DFT results

Task: estimate the scalar-relativistic MP2 result for a two-atom system of uncharged Cs and La in free space (head-on approach along the lowest potential curve found, at the stated c.m. energy) (remark: not checked against measurements; less sure, as one determinant describes the pair poorly).
Answer: classical turning point at 1 eV 2.669 Å

Task: estimate the scalar-relativistic Hartree-Fock result for a two-atom system of uncharged Mg and Cu in free space (head-on approach along the lowest potential curve found, at the stated c.m. energy) (remark: not checked against measurements).
Answer: classical turning point at 1 eV 2.055 Å, classical turning point at 3 eV 1.759 Å, classical turning point at 10 eV 1.413 Å, classical turning point at 30 eV 1.134 Å, classical turning point at 100 eV 0.877 Å and classical turning point at 300 eV 0.656 Å

Task: estimate the scalar-relativistic MP2 result for a two-atom system of uncharged Ta and Bi in free space (head-on approach along the lowest potential curve found, at the stated c.m. energy) (remark: not checked against measurements).
Answer: classical turning point at 300 eV 1.035 Å

Task: estimate the scalar-relativistic ωB97M-V result for an isolated pair of neutral Na and Sb atoms (lowest electronic state found, head-on collision, by centre-of-mass energy) (remark: not checked against measurements).
Answer: classical turning point at 1 eV 2.115 Å, classical turning point at 3 eV 1.929 Å, classical turning point at 10 eV 1.592 Å, classical turning point at 30 eV 1.280 Å, classical turning point at 100 eV 0.996 Å and classical turning point at 300 eV 0.756 Å